Simulation summary

We ran HSE06+rVV10 on r2SCAN+rVV10 geometries on one Pt atom on free-standing monolayer 1H-MoSe2 with two Se vacancies, one in each face and as close as they can be (remark: the same calculation in r2SCAN+rVV10 missed its lab check; the top is a crossing of two electronic states) and found that its saddle-point energy for passing through, measured from the free-atom limit is -4.06 eV and its ETS for penetration vs. adatom on the pristine sheet is -1.23 eV.
When an O atom (bonded to 2 In and 2 Zn; 3.00 Å from the defect) at an O vacancy holding one H (charge -1; as H on metal; the missing O was bonded to 1 In, 1 Ga and 1 Zn; nearest metals In at 1.5 Å, Ga at 1.7 Å, Zn at 1.9 Å, Zn at 3.4 Å and Zn at 3.4 Å) in a-InGaZnO4 (low density, 5.24 g/cc) is calculated with r2SCAN (remark: not checked against measurements; a learned potential made the glass; metals trap two of the electrons, and in HSE06 such forms are almost never as stable as charge +1; without the cell's charged background, about 0.2 eV higher per unit of positive charge; with the core hole its sign may differ), the initial-state chemical shift of the O 1s binding energy from its mean in the defect-free film is 0.18 eV and the O 1s binding energy shift without final-state effects, relative to the same atom in the absence of the defect is -0.16 eV.